First-principles data

At the r²SCAN level, the (001) surface of Hf3NiO [Cmcm] (no spin) shows a workfunction of 3.21 eV.